Si$_{3}$H$_{8}$* → SiH$_{3}$SiH$_{2}$* + SiH$_{3}$* over the Si-terminated (011) facet of RhSi (MnP-type structure, b < a < c) by harmonic transition-state theory on optB88-vdW//rev-vdW-DF2 (remark: the same calculation in rev-vdW-DF2 missed its lab check on barriers; it probably has a faster way to split; only an estimate, as no saddle converged) → 200 °C forward rate constant, log10(k/s⁻¹) 6.2, 300 °C forward rate constant, log10(k/s⁻¹) 7.6, 400 °C forward rate constant, log10(k/s⁻¹) 8.5, log10 of the reactive sticking coefficient at 300 °C -3.7
aqueous oxidation of the Si-Ge bond of SiH-Ge at a corner of a ten-atom cage cut from silicon and capped with H, as on a (111) face, with Si elsewhere (a cluster model of SiGe) by H2O2, 3 further explicit waters, etchant at 1 mol/L, multistep oxidation by r²SCAN-D4/SMD//B3LYP-D4 (remark: this method missed its lab check; ωB97M-V's barriers for Ge and SiGe are far above those from measured etch rates) → largest free energy barrier at 25 °C measured from the reactants or any preceding minimum 90.7 kJ/mol, common logarithm of the transition-state theory (TST) rate per bond per second in 1 molar etchant at 25 °C -3.1
L12 PdCu3 [Pm-3m] by r²SCAN + Boltzmann transport (remark: this method missed its lab check) → carrier mean free path of the electrons at 295 K, as the ρλ product over the electron-phonon resistivity 29.5 nm, current-weighted average mean free path of electrons at 295 K 32.3 nm
polar orthorhombic (Pca21) HfO2 with uncompensated vacancies on 1.56% of the O sites, clamped to the polar phase's (111) plane at 0% biaxial strain, in its own lowest orientation, Hf32O63 cell by HSE06 on r²SCAN+rVV10 geometries (remark: not checked against measurements) → calculated bandgap (counting any defect levels) 2.76 eV
Pt$_{2}$Al$_{3}$ [P$\bar{3}$m1, No. 164], Al vacancy defect, site of multiplicity 2 and symmetry 3m. by PBEsol + dilute-defect thermodynamics (remark: the same calculation in r2SCAN missed its lab check on diffusion in compounds) → effective formation energy at 300 °C in the stoichiometric crystal 2.18 eV, E$_{f}$^eff (300 °C, 0.2 at.% excess Al) 2.86 eV, E$_{f}$^eff (300 °C, 0.2 at.% excess Pt) 1.38 eV
amorphous organosilicate dielectric (SiCOH) averaging 0.33 methyl groups per silicon atom (simulated as Si$_{30}$C$_{10}$O$_{55}$H$_{30}$), one CH4 molecule, at one cell's bottleneck, centred 1.16 Å from the nearest atom of the undisturbed glass, closest contact H to H 2.15 Å by r²SCAN+rVV10 (remark: the glass is a bond-switching model) → hop distance over the barrier 6.1 Å, maximum displacement of any glass atom between the initial and final states of the hop 2.1 Å, ΔE‡ for that one hop from the shallower to the deeper site (coarser settings) 0.27 eV, ΔE‡ for that one hop from the deeper to the shallower site (coarser settings) 0.94 eV
TiSi2 [Fddd], Ni migration by the vacancy mechanism, on Si's site, paired with a vacancy of Si, axes a < b < c by RPBE on r²SCAN geometries (remark: not checked against measurements; activation energies built on it missed their lab check) → migration barrier E$_{m}$ (∥ [1$\bar{1}$0]) 0.80 eV, E$_{m}$ (3D), upper bound 0.85 eV, highest saddle-point energy for solute jumps, relative to the most stable solute–vacancy pair 0.64 eV
SiClI* → SiCl* + I* on Co/Si-terminated CoSi(100) by r²SCAN+rVV10//rev-vdW-DF2 (remark: the same calculation in rev-vdW-DF2 missed its lab check; the slab's lower magnetic state isn't used) → energy barrier for the surface reaction from the adsorbed initial state 0.33 eV
polar orthorhombic (Pca21) ZrO$_{2}$ with Sc on 6.25% of the cation sites and Mo on 3.12% of the cation sites, stress-free, one quasi-random Zr29Sc2MoO64 cell, single domain, axis 1 the long one and 3 along the polarization as counted from fluorite by DFT (LDA) (remark: not checked against measurements) → piezoelectric modulus d$_{33}$ -3.6 pm/V, piezoelectric modulus d$_{31}$ -1.8 pm/V, piezoelectric modulus d$_{32}$ -2.9 pm/V, piezoelectric modulus d$_{15}$ -2.7 pm/V, piezoelectric modulus d$_{24}$ 9.4 pm/V, d$_{33,f}$ with in-plane substrate clamping, along c -5.18 pm/V
a-SiO$_{2}$ with an OH site density of 4.1 sites/nm², reaction O-H* + HfI4 → O-HfI3* + HI at a full inhibitor layer of butylphosphonic acid (bound by BuPO3H2 + OH* → PC4H10O3* + H2O; 3.4 per nm²), less one molecule per cell,, 1.45 nm² cell by ωB97M-V//r²SCAN+rVV10 (remark: not checked against measurements; one patch of a glass that a learned potential made; the separated products may be too high; the slab has a lower form) → reaction energy between isolated reactants and isolated products -1.09 eV
Si3Ge (P-4m2) with Sn on 1.56% of the Ge sites (1.9×10²⁰ cm⁻³), ordered alloy, periodic array of neutral dopants, at the undoped r2SCAN lattice, no spin-orbit coupling by TASK on r²SCAN geometries (remark: not checked against measurements) → host-core-aligned shift of the valence band maximum (VBM) with doping 0.008 eV, spectral weight P$_{Km}$(k) of the valence band edge state 99 %, percentage contribution of tin to the valence band maximum (VBM) 1.0 %, change in CBM energy due to doping, with the host atom cores as reference -0.002 eV, spectral weight P$_{Km}$(k) of the conduction band edge state 100 %, tin character of the conduction band edge 0.7 %
perovskite SrTiO3 with 1 Zr for Ti in 4 formula units, (001) film at +3% biaxial strain, space group P1 by DFT (LDA) (remark: not checked against measurements; for one orientation of the dopants) → energy cost of straining the stress-free cell 93.2 meV per formula unit, mean in-plane stress (positive for tension) 6.5 GPa
CCCCC(a) → CCCC(a) + C(a), NiAl(110), Al/Ni termination by RPBE//rev-vdW-DF2 → energy barrier for the surface reaction from the adsorbed initial state 1.68 eV
Cu(hfac)2 adsorbed on Al-terminated θ-CuAl2(001) precovered with 3.8 C2H5 per nm², 1.83 nm² cell, hfac: hexafluoroacetylacetonate by rev-vdW-DF2 (remark: the surface itself rearranges) → shortest Cu_ads–Cu_surf distance 2.38 Å, shortest adsorbate-to-substrate Cu–Al bond distance 2.47 Å, shortest adsorbate-to-substrate O–Al bond distance 1.78 Å, shortest adsorbate-to-substrate C–Al bond distance 2.12 Å, shortest adsorbate-to-substrate F–Al bond distance 2.15 Å, maximum Cu-O bond length within the adsorbate 2.19 Å
hydrogenated amorphous Si network (H$_{12}$Si$_{108}$) in which 10% of the atoms are H, reaction Si-H + HF → Si-F + H2 of one molecule with one Si-H bond, at one 1.49 Å bond picked for a low transition state, with the attacked Si bonded to H at 1.49, H at 1.49, Si at 2.30 and Si at 2.30 Å, and the leaving H to Si at 1.49 Å, the 1st of 2 such, in the product by r²SCAN+rVV10 (remark: a learned potential made the glass) → net atomic charge on the attacked Si (Bader) 1.31 e, atoms-in-molecules (AIM) net charge of the molecule's fluorine -0.90 e
zinc blende ZnO doped with 50% Be on the cation sites, stress-free, one quasi-random Zn24Be24O48 cell by DFT-r2SCAN (remark: not checked against measurements) → a 4.170 Å
TiN(100) (clean surface), Si atom (bonded to 4 Cl, and to N of the surface) of intact adsorbed SiCl4, coverage 0.86 per nm² by PBEsol ΔSCF on r²SCAN+rVV10 geometries (remark: its lab check passed, but had no case like this; at best metastable, as a reacted form is lower) → Si 2p3/2 XPS peak position on a Fermi-referenced binding-energy scale calibrated with one measured line 101.89 eV
the reaction CH3C(C)C(C)CH2* + O* → CH2C(C)C(C)CH2* + OH* on Ru(10-15) by harmonic transition-state theory on optB88-vdW//rev-vdW-DF2 (remark: the same calculation in rev-vdW-DF2 missed its lab check on barriers) → common logarithm of the rate constant of the forward reaction in s⁻¹ per site, at 200 °C and unit coverages -2.5, common logarithm of the rate constant of the forward reaction in s⁻¹ per site, at 300 °C and unit coverages 0.1, common logarithm of the rate constant of the forward reaction in s⁻¹ per site, at 400 °C and unit coverages 2.0, log10 of the reverse reaction rate per site in s⁻¹ at unit coverages and 300 °C 2.2
Al on Hf's site in a stack of monoclinic HfO2(010) between TiN(001) electrodes with 7.5 more O per nm², 3.4 Å from the electrode's outer plane at interface 1, in the monoclinic HfO2, at a site bonded to 7 O, 9.4×10¹³ per cm² by DFT-r2SCAN (remark: one site in one model; the defect moves or rebonds away from this site; includes a wider rearrangement of the stack; not checked against measurements) → formation enthalpy at the electrode's Fermi energy, relative to fcc Al and hcp Hf metals 2.40 eV
single Ru adatom on diamond(111), with one H on each top C atom by transition-state theory on HSE06//r²SCAN+rVV10 (remark: the same calculation in r2SCAN+rVV10 missed its lab check on barriers; it has partly or wholly broken a bond of the surface; assumes that the spin changes freely along the path; the prefactor is assumed, and may be tenfold off) → hop frequency per pathway in the easiest direction at 25 °C 0.013 s⁻¹, hop frequency per pathway in the easiest direction at 100 °C 14 s⁻¹, hop frequency per pathway in the easiest direction at 250 °C 46000 s⁻¹, hop frequency per pathway in the easiest direction at 400 °C 4.4e+06 s⁻¹
α-Ga2O3 [R-3c], Ti on Ga's site, charge +1 by DFT-HSE06 → on-site force constant of Ti along the softest direction 22.0 eV/Å², middle eigenvalue of the on-site force-constant matrix of Ti 25.5 eV/Å², on-site force constant of Ti along the stiffest direction 25.5 eV/Å²
PtSi [Pnma, No. 62], free-standing 1.03 nm diameter [010] nanowire, 20 atoms per repeat, as Pt10Si10, 300 K, current along the wire by DFT-r2SCAN (remark: not checked against measurements) → ballistic quantum conductance at ΔE$_{F}$ = -0.2 eV 5.06 G₀, ballistic quantum conductance at ΔE$_{F}$ = -0.1 eV 5.13 G₀, ballistic quantum conductance at ΔE$_{F}$ = +0.1 eV 5.84 G₀, ballistic quantum conductance at ΔE$_{F}$ = +0.2 eV 6.42 G₀
the gas-phase dissociative ionization e⁻ + Ni(NH2) → Ni⁺ + NH2 + 2 e⁻ by PBE0-D3(BJ)//ωB97X-D3(BJ) (remark: not checked against measurements; the double hybrid and the other functionals disagree) → thermochemical threshold at 0 K 10.47 eV
decomposition of surface-bound MoBr$_{4}$ to surface-bound MoBr$_{3}$ and bromine adatom on Mo(321) by RPBE//rev-vdW-DF2 (remark: it probably has a faster way to split; further bonds break past the saddle) → energy barrier for the surface reaction from the adsorbed initial state 0.07 eV, transition-state energy referenced to the vapour-phase reactant -4.28 eV
amorphous Al2O3 on amorphous InGa3Zn2O8, O atom (bonded to 1 Ga at 1.89 Å, 1 Zn at 1.93 Å and 1 W at 1.97 Å; bonded to the added W; 1.9 Å into the amorphous InGa3Zn2O8 from the interface) at W on Ga's site with added H (charge +3; spin moment 1 μB; 2.7 Å into the amorphous InGa3Zn2O8 from the interface) in a stack by PBEsol ΔSCF on HSE06 geometries (remark: atoms' shifts narrowly missed their lab check; one small model of the interface; the mean of any spin-split line; includes a wider rearrangement of the stack; a lower structure may be missing) → ΔBE(O 1s) vs. the interior mean of defect-free amorphous InGa$_{3}$Zn$_{2}$O$_{8}$ 1.35 eV
amorphous-phase InGaZnO$_{4}$, Zn atom (bonded to 4 O; 3.48 Å from the defect) at an O vacancy (charge +2; the missing O was bonded to 1 Ga and 2 Zn; nearest metals Zn at 2.3 Å, Zn at 3.0 Å, Ga at 3.4 Å, Zn at 3.5 Å and Ga at 3.6 Å) by LAK on r²SCAN geometries (remark: such values missed their lab check; a learned potential made the glass; includes a lasting rearrangement of the glass) → ⁶⁷Zn quadrupolar coupling constant C_Q 23.2 MHz
amorphous WO$_{3}$ with 4.1 OH/nm² (model of the native oxide on W), MoO2Cl2 adsorbed on a full inhibitor layer of bis(dimethylamino)dimethylsilane (bound by SiMe2(NMe2)2 + 2 H* → SiC4H13N* + C2H7N; 2.0 per nm²), 1.46 nm² cell by optB88-vdW//r²SCAN+rVV10 (remark: not checked against measurements; one patch of a glass that a learned potential made; other bonds change too) → energy change on adsorption of the intact molecule (negative if bound) -0.93 eV
single interstitial Ga atom in a-TaN, relaxed from the largest voids, mean over sites by DFT-r2SCAN (remark: not checked against measurements; a learned potential made the glass; the glass settled further at some sites) → heat of solution relative to bulk Ga 1.29 eV
two-atom system of uncharged I and Pt in free space, lowest electronic state found, classical scattering by the repulsive part of the potential, I striking Pt at rest, by laboratory energy by scalar-relativistic r²SCAN (remark: not checked against measurements) → S$_{n}$ at 165 eV 450 eV Å², S$_{n}$ at 495 eV 908 eV Å², S$_{n}$ at 1651 eV 1770 eV Å², S$_{n}$ at 4952 eV 2980 eV Å²
zinc-blende Si$_{0.5}$Ge$_{0.5}$ [F$\bar{4}$3m, No. 216], O interstitial defect, an ordered alloy, charge 0 by DFT-r2SCAN (remark: such values missed their lab check; one k-point can split like atoms by about 0.3 eV; the frozen core may make Si's shifts 10 to 20% too large) → ΔE$_{B}$(Si 2p) w.r.t. perfect bulk (initial-state approx., 1 atom, 1.6 Å from defect center) 0.02 eV, ΔE$_{B}$(Si 2p) w.r.t. perfect bulk (initial-state approx., 1 atom, 3.0 Å from defect center) -0.12 eV, ΔE$_{B}$(Si 2p) w.r.t. perfect bulk (initial-state approx., 1 atom, 3.1 Å from defect center) -0.12 eV, ΔE$_{B}$(Si 2p) w.r.t. perfect bulk (initial-state approx., 1 atom, 3.5 Å from defect center) -0.05 eV, initial-state Si 2p core-level shift (CLS) in binding energy vs. pristine bulk, mean over 2 atoms 3.7 Å from the defect centre 0.03 eV, initial-state Si 2p core-level shift (CLS) in binding energy vs. pristine bulk, mean over 2 atoms 4.1 Å from the defect centre 0.04 eV
monoclinic HfO2 [P21/c], interstitial Ir, charge -1, atom: Hf with 7 O at 2.05 to 2.37 Å and 1 Ir at 2.63 Å, 2.6 Å from the defect by r²SCAN ΔSCF (remark: such values missed their lab check, which had only other elements; the frozen core may make Hf's shifts 10 to 20% too large; less sure, as charge may have moved towards the hole) → ΔE$_{B}$(Hf 4f) relative to the perfect crystal -0.76 eV, core-hole screening component of the hafnium 4f XPS chemical shift vs. the defect-free crystal -0.32 eV
clean Si(100)-p(2×2) with buckled dimers, band of the skeletal bend at N bonded to two C, Hf and Si (mixed with the skeletal bend at Si bonded to N and three Si; Hf-N stretch of N bonded to two C, Hf and Si; one mode per cell) at the reacting site after the step Hf(NEtMe)4 → Hf(NEtMe)3* + NEtMe*, 1.2 nm² cell by rev-vdW-DF2 (remark: the product may have lower forms) → harmonic wavenumber 484 cm-1